Calculated properties

CCSD(T)//ωB97X-D3(BJ) predicts that the gas-phase dissociation GeCl2(NMe2) → GeCl2 + NMe2 (remark: not checked against measurements) has a bond dissociation energy D_0 of 1.29 eV.
RPBE//r2SCAN+rVV10 predicts that the etch step *ZnF + *O + HF(g) + H2O(g) → *ZnF-F + *O-H + H2O(g), where F is shared with Zn and Zn (HF splitting its H-F bond over ZnF and O, with H2O as the proton's relay) on wurtzite ZnO(10-10) fluorinated to 11.9 F nm⁻² (site Zn initially bonded to O (1.88 Å), O (1.93 Å), O (1.99 Å) and F (2.05 Å), 1.34 nm² cell) (remark: not checked against measurements; no saddle was found; the barrier from the intact adsorbed state is unknown; the surface is metastable, as it has a lower form) has a max(E_later − E_earlier) over all pairs of states on the reaction pathway, desorption included of 0.45 eV.
r2SCAN ΔSCF on HSE06 geometries predicts that a Si atom (bonded to 3 O at 1.60 to 1.64 Å and 1 Si at 2.42 Å; 1.2 Å from the defect's centre; 1.8 Å into the amorphous SiO2 from the interface) at an O vacancy (charge 0; 0.6 Å into the amorphous SiO2 from the interface) in a stack of SiO₂ on Si₀.₇₅Ge₀.₂₅(110) pseudomorphic to Si (remark: atoms' shifts narrowly missed their lab check; one small model of the interface; the frozen core made Si's shifts 12% too large in test molecules; includes this model's interface dipole) has a Si 2p CLS vs. the mean BE in the defect-free Si₀.₇₅Ge₀.₂₅ interior of 2.65 eV.
harmonic transition-state theory on optB88-vdW//rev-vdW-DF2 predicts that Al(N(CH₃)₂)2(ad) + RuCl₄(ad) → Al(N(CH₃)₂)2Cl(ad) + RuCl₃(ad) on RuAl(110) (Al/Ru-terminated) (remark: the same calculation in rev-vdW-DF2 missed its lab check on barriers) has a log10 of the forward rate constant in site⁻¹ s⁻¹ at 200 °C and unit coverages of 9.1, a log10 of the forward rate constant in site⁻¹ s⁻¹ at 300 °C and unit coverages of 9.9, a log10 of the forward rate constant in site⁻¹ s⁻¹ at 400 °C and unit coverages of 10.4 and a log10 k_b (s⁻¹ per site, unit coverages) at 300 °C of 8.7.
a mean-field microkinetic model on optB88-vdW//rev-vdW-DF2 (worse than guessing on published processes) gives a thermal MoF₅–(CH₃)₃CNH₂ ALD cycle for Mo₂N on the Mo/N-terminated (001) face of β-Mo₂N (doses: 10 Pa for 2 s then 100 Pa for 10 s, with 5 s purges) (remark: this model missed its lab check; the model lacks some of a nitride's states, so a lack of growth may be false; growth from the precursor alone may be false; no growth of Mo2N; that may be false, as this functional puts deposition too far uphill) a net per-cycle Mo growth at 100 °C of 0.00 atoms/nm², a net per-cycle N growth at 100 °C of 0.00 atoms/nm², a net per-cycle Mo growth at 300 °C of 0.00 atoms/nm², a net per-cycle N growth at 300 °C of 0.00 atoms/nm², a net per-cycle Mo growth at 400 °C of 0.00 atoms/nm² and a net per-cycle N growth at 400 °C of 0.00 atoms/nm².
r2SCAN molecular dynamics gives the recoil ejection of Cl from the surface of chlorinated m-HfO₂(-111) with 2.3 on-top Cl and 6.9 bridge-site Cl per nm² (PKA: outermost Cl, Cl-Hf bonds to the surface: 1, polar angle 50° from the outward normal, random unblocked azimuth, 1.31 nm² cell, 0 K) (remark: not checked against measurements; a weaker kick sends it skimming sideways, and might free it in the end; from the kinematics of one elastic head-on hit from behind, so not a sputtering threshold) a kinematic minimum of the He ion energy for producing the threshold recoil of 24.5 eV, a kinematic minimum of the Ne ion energy for producing the threshold recoil of 9.64 eV, a kinematic minimum of the Ar ion energy for producing the threshold recoil of 8.95 eV, a kinematic minimum of the Kr ion energy for producing the threshold recoil of 10.7 eV, a kinematic minimum of the Xe ion energy for producing the threshold recoil of 13.3 eV and an electron beam energy at the knock-on threshold of 128 keV.
rev-vdW-DF2 gives Mo(PF₃)₆ on PF₃/Mo(110) at a precoverage of 1.7 PF₃/nm² (slab cell with a surface area of 1.75 nm²) a net charge of the adsorbed species by Bader analysis of -0.13 e, a work function change upon adsorption, ΔΦ of -0.27 eV and a highest harmonic wavenumber of the adsorbate of 910 cm^-1.
LAK on r2SCAN geometries gives the P6₃mc phase of ZnO with 1.39% of its zinc atoms replaced by phosphorus (5.9×10²⁰ cm⁻³) (periodic dopant array, charge state q = 0, cell fixed to the undoped r2SCAN lattice, local symmetry 3m, no SOC) (remark: not checked against measurements) a free-electron density normalized to the dopant density (n/N_dop) of 3.